Relaxed structures from a DFT study of CoCp2 adsorbed on fluorinated monoclinic ZrO2(-111), with 18.0 F per nm²

They can include metastable forms and reference structures, such as a clean host or a free molecule. Learned potentials proposed many of the starting structures, and made any amorphous part.

A slab (C10CoF48H10O48Zr36, net moment 1 μB), relaxed in r2SCAN+rVV10 with the first 48 atoms held:
153
Lattice="11.9703 0 0 -4.9808 11.1149 0 0 0 32" pbc="T T F"
F 9.416 1.998 5.005
F 3.769 5.708 5.004
F -1.879 9.416 5
F 6.556 1.361 5.582
F 0.907 5.067 5.582
F 7.224 8.771 5.582
F 2.499 2.95 5.812
F 8.819 6.657 5.812
F 3.168 10.36 5.813
F -0.054 2.424 5.918
F 6.268 6.127 5.92
F 0.618 9.832 5.919
F 1.662 0.015 6.116
F 7.983 3.722 6.116
F 2.332 7.427 6.116
F 10.669 0.321 6.457
F 5.018 4.027 6.457
F -0.633 7.733 6.457
Zr 9.733 2.516 6.792
Zr 4.082 6.221 6.792
Zr -1.568 9.925 6.79
O 4.276 0.652 6.855
O -1.375 4.358 6.854
O 4.945 8.062 6.856
Zr 6.382 0.217 7.083
Zr 0.731 3.923 7.081
Zr 7.05 7.628 7.082
Zr 3.832 2.529 7.253
Zr -1.818 6.235 7.253
Zr 4.502 9.94 7.253
F 8.421 0.907 7.529
F 2.77 4.612 7.528
F -2.88 8.319 7.529
Zr 0.495 0.382 7.725
Zr 6.815 4.087 7.724
Zr 1.165 7.793 7.724
F 1.828 2.098 7.913
F 8.149 5.802 7.914
F 2.499 9.507 7.915
O 5.924 2.207 7.965
O 0.273 5.912 7.965
O 6.593 9.617 7.966
O -0.662 2.122 8.224
O 5.658 5.827 8.225
O 0.008 9.533 8.225
O 8.57 3.279 8.473
O 2.92 6.984 8.473
O -2.73 10.69 8.473
O 3.879 2.982 9.19
O -1.804 6.669 9.201
O 4.509 10.356 9.213
O 6.67 0.237 9.544
O 1 3.966 9.506
O 7.333 7.654 9.536
O 0.199 0.269 9.832
O 6.558 3.994 9.845
O 0.892 7.701 9.841
Zr 5.553 2.019 10.135
Zr -0.101 5.722 10.126
Zr 6.224 9.439 10.151
O 4.251 0.465 10.332
Zr -0.269 2.351 10.323
O -1.412 4.163 10.292
Zr 6.035 6.071 10.334
O 4.917 7.874 10.323
Zr 0.37 9.785 10.345
Zr 8.62 3.533 10.529
Zr 2.961 7.247 10.526
O 9.711 1.724 10.552
O 4.079 5.457 10.565
O -1.589 9.14 10.582
Zr -2.723 10.971 10.566
Zr 2.787 3.865 10.744
Zr 8.453 0.146 10.776
Zr -2.858 7.571 10.755
O 1.864 1.958 10.919
O 8.089 5.604 11.059
O 2.436 9.3 11.069
O 7.322 1.95 11.419
O 1.662 5.67 11.381
O -4.003 9.355 11.428
O 4.526 2.935 11.687
O -1.169 6.605 11.694
O 5.184 10.333 11.73
O -0.29 2.676 12.371
O 6.064 6.349 12.425
O 0.419 10.077 12.434
O 8.935 3.755 12.669
O 3.291 7.437 12.669
O -2.337 11.102 12.685
O 2.42 3.696 12.895
O -3.238 7.368 12.936
Zr 1.422 1.766 13.035
O 3.07 11.062 12.952
F 0.803 7.483 13.098
Zr 7.795 5.509 13.151
Zr 2.127 9.201 13.162
F 6.459 3.778 13.253
F 0.147 0.01 13.399
F 5.557 1.374 13.541
F -0.09 5.037 13.479
Zr 2.029 5.678 13.63
F 6.229 8.764 13.582
Zr 7.693 1.98 13.661
Zr 4.399 3.339 13.675
Zr -1.196 7.028 13.688
Zr -3.568 9.373 13.676
Zr 5.087 10.741 13.761
O 9.732 1.572 13.929
O 4.069 5.284 13.99
O -1.525 8.945 13.972
Zr -1.409 3.401 14.135
Zr 4.899 7.114 14.121
Zr -0.746 10.819 14.163
F 3.215 1.775 14.361
F -2.403 5.509 14.447
F 3.887 9.175 14.447
F 0.328 2.292 14.752
F 6.701 6.011 14.79
F 1.026 9.675 14.807
F 8.37 3.423 14.99
F 2.599 7.144 14.963
F -2.828 10.761 15.05
F 1.76 4.635 15.249
F 7.412 0.989 15.281
F -0.168 6.789 15.328
F 8.087 8.388 15.293
F 5.206 3.184 15.447
F 5.836 10.575 15.528
F 4.526 0.222 15.983
F -1.177 3.841 15.988
F 5.027 7.397 15.999
H 2.346 2.315 16.282
H 3.979 4.98 16.419
C 2.196 2.3 17.345
H 1.686 6.043 17.315
C 3.723 5.15 17.448
H 0.21 3.284 17.539
C 2.507 5.708 17.932
C 1.058 2.818 18.021
H 4.101 1.423 18.079
C 3.13 1.834 18.311
H 5.472 4.265 18.501
Co 2.734 3.803 18.599
C 4.516 4.761 18.562
C 1.285 2.668 19.422
C 2.549 5.665 19.357
C 2.566 2.062 19.601
C 3.79 5.078 19.748
H 1.758 5.978 20.021
H 0.625 2.998 20.209
H 3.042 1.853 20.547
H 4.104 4.872 20.759

A slab (C10CoF48H10O48Zr36, net moment 1 μB), relaxed in r2SCAN+rVV10 with the first 48 atoms held:
153
Lattice="11.9703 0 0 -4.9808 11.1149 0 0 0 32" pbc="T T F"
F 9.416 1.998 5.005
F 3.769 5.708 5.004
F -1.879 9.416 5
F 6.556 1.361 5.582
F 0.907 5.067 5.582
F 7.224 8.771 5.582
F 2.499 2.95 5.812
F 8.819 6.657 5.812
F 3.168 10.36 5.813
F -0.054 2.424 5.918
F 6.268 6.127 5.92
F 0.618 9.832 5.919
F 1.662 0.015 6.116
F 7.983 3.722 6.116
F 2.332 7.427 6.116
F 10.669 0.321 6.457
F 5.018 4.027 6.457
F -0.633 7.733 6.457
Zr 9.733 2.516 6.792
Zr 4.082 6.221 6.792
Zr -1.568 9.925 6.79
O 4.276 0.652 6.855
O -1.375 4.358 6.854
O 4.945 8.062 6.856
Zr 6.382 0.217 7.083
Zr 0.731 3.923 7.081
Zr 7.05 7.628 7.082
Zr 3.832 2.529 7.253
Zr -1.818 6.235 7.253
Zr 4.502 9.94 7.253
F 8.421 0.907 7.529
F 2.77 4.612 7.528
F -2.88 8.319 7.529
Zr 0.495 0.382 7.725
Zr 6.815 4.087 7.724
Zr 1.165 7.793 7.724
F 1.828 2.098 7.913
F 8.149 5.802 7.914
F 2.499 9.507 7.915
O 5.924 2.207 7.965
O 0.273 5.912 7.965
O 6.593 9.617 7.966
O -0.662 2.122 8.224
O 5.658 5.827 8.225
O 0.008 9.533 8.225
O 8.57 3.279 8.473
O 2.92 6.984 8.473
O -2.73 10.69 8.473
O 3.845 2.959 9.206
O -1.808 6.658 9.211
O 4.547 10.39 9.186
O 6.651 0.26 9.501
O 1.012 3.956 9.54
O 7.334 7.642 9.532
O 0.233 0.291 9.844
O 6.544 3.992 9.84
O 0.871 7.679 9.833
Zr 5.549 2.02 10.136
Zr -0.108 5.736 10.15
Zr 6.237 9.42 10.115
O 4.245 0.461 10.297
Zr -0.281 2.371 10.347
O -1.409 4.168 10.316
Zr 6.016 6.067 10.331
O 4.927 7.869 10.343
Zr 0.4 9.763 10.324
Zr 8.614 3.531 10.531
Zr -2.685 10.947 10.539
O 9.735 1.743 10.585
O 4.045 5.437 10.556
Zr 2.929 7.268 10.555
O -1.581 9.14 10.552
Zr 8.418 0.16 10.733
Zr 2.795 3.86 10.757
Zr -2.853 7.576 10.777
O 2.532 9.364 10.926
O 1.768 1.906 11.057
O 8.093 5.595 11.052
O 7.311 1.96 11.39
O 1.641 5.656 11.432
O -3.974 9.361 11.397
O 4.515 2.926 11.711
O -1.159 6.638 11.731
O 5.161 10.316 11.659
O -0.232 2.713 12.434
O 6.019 6.238 12.417
O 0.399 10.088 12.376
O 2.651 0.087 12.652
O 8.945 3.724 12.684
O 3.315 7.389 12.684
O 2.424 3.67 12.936
O -3.287 7.371 12.932
O 3.11 11.091 12.902
F 0.145 0.123 12.967
Zr 7.784 5.494 13.126
Zr 2.108 9.173 13.058
Zr 1.487 1.805 13.162
F 6.504 3.731 13.262
F 0.772 7.439 13.354
F 6.221 8.64 13.35
F 5.586 1.351 13.542
F -0.123 5.097 13.589
Zr 2.042 5.681 13.632
Zr 5.139 10.719 13.589
Zr 7.736 1.926 13.677
Zr 4.46 3.339 13.72
Zr -1.283 7.069 13.749
Zr -3.714 9.413 13.751
O -1.638 9.013 13.936
O 9.799 1.512 13.988
O 4.075 5.255 14.036
Zr 4.899 7.089 14.132
Zr -0.747 10.817 14.096
Zr -1.408 3.397 14.158
F -2.461 5.497 14.449
F 3.969 9.197 14.392
F 3.256 1.814 14.453
F 0.998 9.694 14.744
F 0.358 2.235 14.799
F 6.697 6.011 14.781
F -3.03 10.929 14.937
F 8.457 3.332 15.031
F 2.692 7.121 15.008
F 6.448 10.302 15.067
F 7.437 0.92 15.286
F 1.725 4.695 15.272
F 8.158 8.283 15.298
F 5.348 3.142 15.43
F -0.506 6.944 15.536
F -1.094 3.899 15.974
F 5.075 7.49 16.006
F -0.617 11.108 15.98
H 2.996 8.829 16.576
H 0.322 8.646 16.78
H 3.246 5.812 16.976
H 0.578 5.603 17.158
C 2.416 8.989 17.47
C 1.001 8.889 17.581
C 2.678 5.812 17.891
C 1.26 5.709 17.988
Co 1.906 7.488 18.734
C 2.949 9.219 18.771
C 0.656 9.061 18.951
H 3.997 9.294 19.014
C 3.202 6.012 19.2
C 0.908 5.848 19.362
H 4.242 6.17 19.442
H -0.341 9.003 19.36
C 1.859 9.264 19.691
H -0.097 5.857 19.754
C 2.107 6.035 20.115
H 1.935 9.389 20.76
H 2.169 6.205 21.179

A slab (C10CoF48H10O48Zr36, net moment 1 μB), relaxed in r2SCAN+rVV10 with the first 48 atoms held:
153
Lattice="11.9703 0 0 -4.9808 11.1149 0 0 0 32" pbc="T T F"
F 9.416 1.998 5.005
F 3.769 5.708 5.004
F -1.879 9.416 5
F 6.556 1.361 5.582
F 0.907 5.067 5.582
F 7.224 8.771 5.582
F 2.499 2.95 5.812
F 8.819 6.657 5.812
F 3.168 10.36 5.813
F -0.054 2.424 5.918
F 6.268 6.127 5.92
F 0.618 9.832 5.919
F 1.662 0.015 6.116
F 7.983 3.722 6.116
F 2.332 7.427 6.116
F 10.669 0.321 6.457
F 5.018 4.027 6.457
F -0.633 7.733 6.457
Zr 9.733 2.516 6.792
Zr 4.082 6.221 6.792
Zr -1.568 9.925 6.79
O 4.276 0.652 6.855
O -1.375 4.358 6.854
O 4.945 8.062 6.856
Zr 6.382 0.217 7.083
Zr 0.731 3.923 7.081
Zr 7.05 7.628 7.082
Zr 3.832 2.529 7.253
Zr -1.818 6.235 7.253
Zr 4.502 9.94 7.253
F 8.421 0.907 7.529
F 2.77 4.612 7.528
F -2.88 8.319 7.529
Zr 0.495 0.382 7.725
Zr 6.815 4.087 7.724
Zr 1.165 7.793 7.724
F 1.828 2.098 7.913
F 8.149 5.802 7.914
F 2.499 9.507 7.915
O 5.924 2.207 7.965
O 0.273 5.912 7.965
O 6.593 9.617 7.966
O -0.662 2.122 8.224
O 5.658 5.827 8.225
O 0.008 9.533 8.225
O 8.57 3.279 8.473
O 2.92 6.984 8.473
O -2.73 10.69 8.473
O 3.839 2.946 9.214
O -1.769 6.686 9.19
O 4.517 10.376 9.2
O 6.663 0.246 9.535
O 1.021 3.942 9.547
O 7.319 7.671 9.506
O 0.222 0.291 9.842
O 6.519 3.974 9.832
O 0.908 7.698 9.846
Zr -0.096 5.724 10.138
Zr 6.217 9.427 10.125
Zr 5.556 2.03 10.15
O 4.248 0.465 10.32
Zr -0.299 2.375 10.348
O -1.399 4.17 10.333
Zr 6.051 6.056 10.324
O 4.907 7.868 10.29
Zr 0.383 9.777 10.332
Zr 2.97 7.235 10.529
Zr -2.688 10.954 10.524
O 9.712 1.731 10.584
Zr 8.578 3.563 10.568
O 4.06 5.428 10.553
O -1.573 9.163 10.563
Zr -2.862 7.569 10.74
Zr 8.443 0.163 10.753
Zr 2.802 3.848 10.779
O 8.183 5.662 10.916
O 1.767 1.889 11.072
O 2.439 9.311 11.055
O 7.299 1.948 11.429
O 1.672 5.652 11.423
O -3.989 9.375 11.379
O 4.513 2.919 11.731
O -1.121 6.641 11.692
O 5.148 10.305 11.694
O -0.249 2.664 12.436
O 6.033 6.39 12.37
O 0.412 10.055 12.421
O 2.62 0.024 12.668
O 8.968 3.703 12.689
O 3.28 7.463 12.67
O -3.231 7.397 12.883
O 3.081 11.076 12.934
O 2.399 3.646 12.958
Zr 7.746 5.473 13.034
F 0.126 0.069 13.105
Zr 2.142 9.217 13.142
Zr 1.453 1.786 13.169
F 0.814 7.483 13.258
F 6.466 3.712 13.396
F -0.099 5.075 13.542
F 6.232 8.749 13.494
F 5.559 1.35 13.591
Zr -3.614 9.381 13.61
Zr 7.734 1.966 13.676
Zr 2.042 5.682 13.666
Zr -1.255 7.043 13.68
Zr 5.115 10.735 13.688
Zr 4.416 3.327 13.761
O 4.082 5.272 13.912
O 9.775 1.538 13.967
O -1.578 8.99 13.968
Zr 4.907 7.108 14.134
Zr -0.751 10.812 14.127
Zr -1.419 3.414 14.175
F -2.449 5.499 14.393
F 3.907 9.213 14.444
F 3.222 1.754 14.455
F 6.627 5.968 14.741
F 0.353 2.265 14.811
F 1.06 9.738 14.785
F 2.756 7.106 15.003
F -3.083 10.852 14.952
F 8.473 3.351 15.053
F 8.115 8.32 15.229
F 7.419 0.983 15.295
F 1.766 4.686 15.282
F -0.397 6.895 15.431
F 6.106 10.502 15.351
F 5.162 3.172 15.532
F -1.121 3.934 15.987
F 5.203 7.572 15.975
F -0.68 11.022 16.022
H 7.586 6.26 16.536
H -1.718 6.372 16.986
H -2.369 9.53 16.975
H 6.93 9.249 17.072
C 8.081 6.127 17.485
C -2.488 6.204 17.724
C 7.592 9.288 17.924
C -2.961 9.426 17.87
C 7.426 5.948 18.736
Co 8.495 7.663 18.744
H 6.358 5.898 18.879
C -2.277 6.079 19.128
C -2.457 9.35 19.2
C 7.221 9.13 19.29
H -1.415 9.382 19.477
H -1.322 6.136 19.626
H 6.219 8.959 19.652
C 8.423 5.92 19.757
C -3.562 9.166 20.082
H 8.245 5.837 20.818
H -3.507 9.033 21.152

A slab (C10CoF48H10O48Zr36, net moment 1 μB), relaxed in r2SCAN+rVV10 with the first 48 atoms held:
153
Lattice="11.9703 0 0 -4.9808 11.1149 0 0 0 32" pbc="T T F"
F 9.416 1.998 5.005
F 3.769 5.708 5.004
F -1.879 9.416 5
F 6.556 1.361 5.582
F 0.907 5.067 5.582
F 7.224 8.771 5.582
F 2.499 2.95 5.812
F 8.819 6.657 5.812
F 3.168 10.36 5.813
F -0.054 2.424 5.918
F 6.268 6.127 5.92
F 0.618 9.832 5.919
F 1.662 0.015 6.116
F 7.983 3.722 6.116
F 2.332 7.427 6.116
F 10.669 0.321 6.457
F 5.018 4.027 6.457
F -0.633 7.733 6.457
Zr 9.733 2.516 6.792
Zr 4.082 6.221 6.792
Zr -1.568 9.925 6.79
O 4.276 0.652 6.855
O -1.375 4.358 6.854
O 4.945 8.062 6.856
Zr 6.382 0.217 7.083
Zr 0.731 3.923 7.081
Zr 7.05 7.628 7.082
Zr 3.832 2.529 7.253
Zr -1.818 6.235 7.253
Zr 4.502 9.94 7.253
F 8.421 0.907 7.529
F 2.77 4.612 7.528
F -2.88 8.319 7.529
Zr 0.495 0.382 7.725
Zr 6.815 4.087 7.724
Zr 1.165 7.793 7.724
F 1.828 2.098 7.913
F 8.149 5.802 7.914
F 2.499 9.507 7.915
O 5.924 2.207 7.965
O 0.273 5.912 7.965
O 6.593 9.617 7.966
O -0.662 2.122 8.224
O 5.658 5.827 8.225
O 0.008 9.533 8.225
O 8.57 3.279 8.473
O 2.92 6.984 8.473
O -2.73 10.69 8.473
O 3.848 2.963 9.206
O -1.798 6.67 9.199
O 4.523 10.379 9.201
O 6.655 0.249 9.521
O 1.011 3.951 9.527
O 7.327 7.639 9.519
O 6.548 3.993 9.84
O 0.893 7.698 9.842
O 0.219 0.29 9.851
Zr 5.538 2.029 10.145
Zr -0.087 5.727 10.127
Zr 6.232 9.431 10.124
O 4.243 0.462 10.312
Zr -0.282 2.364 10.335
O -1.403 4.169 10.306
Zr 6.034 6.065 10.332
O 4.923 7.861 10.317
Zr 0.388 9.781 10.344
Zr 8.614 3.542 10.525
Zr 2.959 7.247 10.539
Zr -2.698 10.943 10.542
O 9.718 1.738 10.575
O 4.064 5.441 10.551
O -1.569 9.143 10.587
Zr 8.426 0.157 10.741
Zr -2.878 7.584 10.748
Zr 2.787 3.878 10.771
O 1.779 1.905 11.042
O 8.101 5.605 11.049
O 2.448 9.317 11.039
O 7.312 1.966 11.392
O 1.669 5.668 11.394
O -3.972 9.358 11.389
O 4.497 2.946 11.71
O -1.181 6.624 11.682
O 5.136 10.31 11.682
O -0.259 2.647 12.408
O 6.041 6.262 12.416
O 0.448 10.108 12.423
O 2.652 0.072 12.672
O 8.952 3.745 12.667
O 3.329 7.487 12.653
F 0.175 0.116 12.935
O 2.386 3.696 12.925
O -3.257 7.385 12.913
O 3.09 11.094 12.928
F 0.816 7.541 12.971
Zr 1.498 1.819 13.133
Zr 7.806 5.515 13.147
F 6.482 3.765 13.21
Zr 2.181 9.225 13.157
F -0.109 4.997 13.375
F 6.241 8.652 13.35
F 5.554 1.386 13.513
Zr 7.702 1.971 13.646
Zr -1.186 7.072 13.624
Zr 5.189 10.757 13.621
Zr 4.426 3.388 13.721
Zr 1.932 5.72 13.764
Zr -3.677 9.394 13.77
O 9.756 1.538 13.991
O 4.002 5.307 14.01
O -1.567 8.97 13.972
Zr -1.407 3.397 14.11
Zr 4.895 7.105 14.098
Zr -0.733 10.825 14.116
F 3.237 1.842 14.443
F -2.358 5.546 14.425
F 4 9.247 14.43
F 0.348 2.198 14.769
F 6.691 5.989 14.775
F 1.043 9.65 14.784
F 2.645 7.252 14.94
F 8.408 3.422 14.984
F 6.602 10.305 15.017
F -2.885 10.841 14.998
F 0.122 6.677 15.088
F 7.361 1.007 15.269
F 1.762 4.585 15.291
F 8.182 8.241 15.295
F 5.353 3.203 15.4
F 4.514 0.143 15.945
F -1.11 3.86 15.934
F 5.11 7.515 15.949
H 9.189 1.902 16.779
H 3.386 10.465 16.894
C 9.791 1.057 17.075
C 4.379 10.82 17.127
C 11.144 1.113 17.55
H -0.23 2.01 17.62
C 5.447 10.051 17.69
H 5.422 8.988 17.874
C 6.561 10.913 17.899
H -4.448 10.621 18.291
Co 9.898 0.398 19.003
H 8.153 2.476 19.666
H 2.265 11.067 19.828
C 8.684 1.636 20.086
C 8.203 0.306 20.176
C 10.022 1.662 20.604
H 10.663 2.529 20.643
C 4.276 10.616 20.709
H 4.238 9.548 20.858
C 10.362 0.349 21.018
H 11.312 0.034 21.421

A slab (C10CoF48H10O48Zr36, net moment 1 μB), relaxed in r2SCAN+rVV10 with the first 48 atoms held:
153
Lattice="11.9703 0 0 -4.9808 11.1149 0 0 0 32" pbc="T T F"
F 9.416 1.998 5.005
F 3.769 5.708 5.004
F -1.879 9.416 5
F 6.556 1.361 5.582
F 0.907 5.067 5.582
F 7.224 8.771 5.582
F 2.499 2.95 5.812
F 8.819 6.657 5.812
F 3.168 10.36 5.813
F -0.054 2.424 5.918
F 6.268 6.127 5.92
F 0.618 9.832 5.919
F 1.662 0.015 6.116
F 7.983 3.722 6.116
F 2.332 7.427 6.116
F 10.669 0.321 6.457
F 5.018 4.027 6.457
F -0.633 7.733 6.457
Zr 9.733 2.516 6.792
Zr 4.082 6.221 6.792
Zr -1.568 9.925 6.79
O 4.276 0.652 6.855
O -1.375 4.358 6.854
O 4.945 8.062 6.856
Zr 6.382 0.217 7.083
Zr 0.731 3.923 7.081
Zr 7.05 7.628 7.082
Zr 3.832 2.529 7.253
Zr -1.818 6.235 7.253
Zr 4.502 9.94 7.253
F 8.421 0.907 7.529
F 2.77 4.612 7.528
F -2.88 8.319 7.529
Zr 0.495 0.382 7.725
Zr 6.815 4.087 7.724
Zr 1.165 7.793 7.724
F 1.828 2.098 7.913
F 8.149 5.802 7.914
F 2.499 9.507 7.915
O 5.924 2.207 7.965
O 0.273 5.912 7.965
O 6.593 9.617 7.966
O -0.662 2.122 8.224
O 5.658 5.827 8.225
O 0.008 9.533 8.225
O 8.57 3.279 8.473
O 2.92 6.984 8.473
O -2.73 10.69 8.473
O 3.875 2.976 9.188
O -1.803 6.666 9.201
O 4.512 10.366 9.213
O 6.666 0.232 9.534
O 1.002 3.962 9.503
O 7.328 7.665 9.536
O 0.203 0.272 9.836
O 6.551 3.993 9.844
O 0.894 7.696 9.839
Zr 5.571 2.01 10.116
Zr -0.102 5.722 10.133
Zr 6.209 9.445 10.154
O 4.258 0.461 10.348
Zr -0.267 2.353 10.333
O -1.408 4.165 10.296
Zr 6.032 6.076 10.335
O 4.907 7.873 10.312
Zr 0.368 9.774 10.331
Zr 8.618 3.53 10.54
Zr 2.96 7.235 10.528
O 9.724 1.728 10.559
O 4.079 5.447 10.579
O -1.605 9.148 10.552
Zr -2.722 10.979 10.557
Zr 2.767 3.86 10.738
Zr -2.855 7.576 10.743
Zr 8.45 0.162 10.787
O 1.859 1.954 10.94
O 8.087 5.613 11.038
O 2.444 9.297 11.053
O 7.331 1.947 11.399
O 1.654 5.663 11.395
O -4.008 9.368 11.428
O 4.497 2.911 11.664
O -1.133 6.637 11.699
O 5.161 10.334 11.739
O -0.266 2.705 12.385
O 6.072 6.412 12.422
O 0.371 9.94 12.415
O 8.965 3.794 12.661
O 3.284 7.419 12.682
O -2.351 11.102 12.686
O 2.444 3.679 12.912
O -3.228 7.383 12.911
O 3.032 11.068 12.94
F 6.475 3.825 12.974
Zr 1.426 1.774 13.085
Zr 7.801 5.517 13.123
Zr 2.13 9.198 13.128
F 5.556 1.227 13.348
F 0.845 7.428 13.323
F 0.105 0.028 13.352
Zr 4.478 3.298 13.596
F -0.089 5.08 13.563
F 6.212 8.781 13.589
Zr -3.607 9.39 13.635
Zr 2.089 5.625 13.666
Zr -1.211 7.043 13.704
Zr 7.596 1.991 13.765
Zr 5.047 10.763 13.77
O 9.674 1.59 13.925
O 4.154 5.208 13.994
O -1.572 8.96 14.007
Zr -1.419 3.401 14.123
Zr 4.903 7.096 14.143
Zr -0.757 10.804 14.134
F 3.304 1.786 14.391
F -2.443 5.536 14.44
F 3.867 9.18 14.447
F 0.292 2.28 14.767
F 6.694 5.934 14.785
F 1.041 9.695 14.782
F 8.346 3.46 14.985
F 2.812 7.03 15.03
F -2.932 10.799 15.018
F 5.823 2.887 15.058
F 7.504 0.847 15.3
F 1.749 4.663 15.287
F 8.082 8.355 15.265
F -0.46 6.889 15.499
F 5.852 10.593 15.523
F 4.462 0.098 15.984
F -1.226 3.872 15.971
F 5.218 7.543 15.981
H -1.606 8.739 16.495
H -2.523 5.775 16.69
H 6.992 6.893 16.997
H -3.961 9.809 17.226
C -1.91 8.975 17.499
C 8.931 5.959 17.617
C 7.639 6.536 17.784
C -3.158 9.534 17.893
Co -2.921 7.681 18.686
H -0.191 8.206 18.689
C -1.161 8.679 18.672
C -2.49 5.716 18.907
H -1.505 5.319 19.098
C 7.39 6.646 19.183
C -3.182 9.582 19.317
H 6.51 7.084 19.63
C -1.948 9.052 19.801
C 8.528 6.141 19.881
H -4.011 9.916 19.923
H -1.676 8.918 20.837
H 8.662 6.124 20.951

A slab (C10CoF48H10O48Zr36, net moment 1 μB), relaxed in r2SCAN+rVV10 with the first 48 atoms held:
153
Lattice="11.9703 0 0 -4.9808 11.1149 0 0 0 32" pbc="T T F"
F 9.416 1.998 5.005
F 3.769 5.708 5.004
F -1.879 9.416 5
F 6.556 1.361 5.582
F 0.907 5.067 5.582
F 7.224 8.771 5.582
F 2.499 2.95 5.812
F 8.819 6.657 5.812
F 3.168 10.36 5.813
F -0.054 2.424 5.918
F 6.268 6.127 5.92
F 0.618 9.832 5.919
F 1.662 0.015 6.116
F 7.983 3.722 6.116
F 2.332 7.427 6.116
F 10.669 0.321 6.457
F 5.018 4.027 6.457
F -0.633 7.733 6.457
Zr 9.733 2.516 6.792
Zr 4.082 6.221 6.792
Zr -1.568 9.925 6.79
O 4.276 0.652 6.855
O -1.375 4.358 6.854
O 4.945 8.062 6.856
Zr 6.382 0.217 7.083
Zr 0.731 3.923 7.081
Zr 7.05 7.628 7.082
Zr 3.832 2.529 7.253
Zr -1.818 6.235 7.253
Zr 4.502 9.94 7.253
F 8.421 0.907 7.529
F 2.77 4.612 7.528
F -2.88 8.319 7.529
Zr 0.495 0.382 7.725
Zr 6.815 4.087 7.724
Zr 1.165 7.793 7.724
F 1.828 2.098 7.913
F 8.149 5.802 7.914
F 2.499 9.507 7.915
O 5.924 2.207 7.965
O 0.273 5.912 7.965
O 6.593 9.617 7.966
O -0.662 2.122 8.224
O 5.658 5.827 8.225
O 0.008 9.533 8.225
O 8.57 3.279 8.473
O 2.92 6.984 8.473
O -2.73 10.69 8.473
O 3.876 2.976 9.188
O -1.803 6.667 9.2
O 4.512 10.365 9.213
O 6.666 0.232 9.535
O 1.002 3.961 9.502
O 7.329 7.665 9.536
O 0.203 0.272 9.835
O 6.552 3.993 9.844
O 0.894 7.696 9.839
Zr 5.57 2.009 10.117
Zr -0.101 5.721 10.13
Zr 6.209 9.445 10.155
O 4.257 0.461 10.349
Zr -0.267 2.353 10.332
O -1.407 4.165 10.296
Zr 6.032 6.076 10.335
O 4.908 7.873 10.312
Zr 0.368 9.774 10.332
Zr 8.618 3.529 10.539
Zr 2.961 7.235 10.528
O 9.723 1.727 10.557
O 4.08 5.447 10.579
O -1.605 9.147 10.553
Zr -2.722 10.978 10.559
Zr 2.768 3.86 10.738
Zr -2.857 7.577 10.743
Zr 8.451 0.162 10.787
O 1.859 1.954 10.94
O 8.087 5.614 11.039
O 2.445 9.296 11.053
O 7.33 1.947 11.399
O 1.656 5.663 11.391
O -4.008 9.368 11.43
O 4.496 2.91 11.665
O -1.134 6.635 11.694
O 5.164 10.335 11.741
O -0.268 2.7 12.384
O 6.072 6.411 12.423
O 0.374 9.944 12.415
O 8.963 3.79 12.658
O 3.289 7.419 12.681
O -2.352 11.101 12.689
O 2.444 3.681 12.911
O -3.227 7.382 12.914
O 3.033 11.07 12.941
F 6.472 3.827 12.973
Zr 1.426 1.774 13.083
Zr 7.8 5.516 13.122
Zr 2.132 9.199 13.129
F 5.555 1.229 13.349
F 0.848 7.429 13.302
F 0.109 0.026 13.365
Zr 4.477 3.299 13.596
F -0.083 5.075 13.552
F 6.213 8.781 13.594
Zr -3.604 9.388 13.642
Zr 2.089 5.626 13.666
Zr -1.203 7.043 13.693
Zr 7.595 1.994 13.763
Zr 5.048 10.766 13.773
O 9.672 1.594 13.932
O 4.155 5.21 13.999
O -1.567 8.957 14.006
Zr -1.418 3.402 14.124
Zr 4.904 7.096 14.144
Zr -0.755 10.804 14.136
F 3.301 1.787 14.391
F -2.43 5.53 14.425
F 3.868 9.181 14.447
F 0.295 2.287 14.766
F 6.704 5.948 14.789
F 1.04 9.687 14.782
F 8.337 3.473 14.98
F 2.803 7.037 15.026
F -2.916 10.792 15.025
F 5.82 2.891 15.059
F 7.5 0.851 15.299
F 1.75 4.664 15.287
F 8.081 8.362 15.277
F -0.434 6.877 15.48
F 5.842 10.596 15.529
F 4.474 0.107 15.982
F -1.236 3.87 15.974
F 5.202 7.541 15.986
H -1.603 8.686 16.411
H 9.057 5.868 16.468
H 6.779 7.051 17.282
H -3.843 9.838 17.332
C -1.828 8.893 17.441
C 8.733 5.989 17.485
C 7.529 6.609 17.924
C -3.017 9.497 17.938
H -0.079 7.987 18.477
C -1.02 8.51 18.547
H -1.505 5.148 18.596
C -2.482 5.607 18.628
Co -2.828 7.604 18.646
C 7.539 6.606 19.35
C -2.945 9.488 19.361
C -1.711 8.877 19.74
C 8.751 5.989 19.787
H 6.783 7.04 19.986
H -3.711 9.839 20.035
H -1.38 8.688 20.75
H 9.069 5.871 20.811
